Computed values

r²SCAN run on fluorite-type plumbic oxide finished: relative energy of the rutile phase = -120 meV per atom
r²SCAN run on orthorhombic CaCl2 [Pnnm] finished: relative energy of the rutile phase = 1 meV per atom
r²SCAN run on β-strontium dibromide finished: relative energy of the rutile phase = 18 meV per atom